DFT results

PBEsol0 predicts that Zr2TiSiO8 (Imm2, orthorhombic) has a calculated minimum direct energy gap of 4.691 eV.
HSE03+SOC gives ordered Sc2Se1.5S0.5Te (C2, monoclinic) ((010) biaxial strain, ε_∥ = +2%, ε_⊥ = 0) a calculated minimum direct energy gap of 1.688 eV, a strain energy E_s of 8.990 meV/atom and a mean in-plane stress (negative in compression) of 2.592 GPa.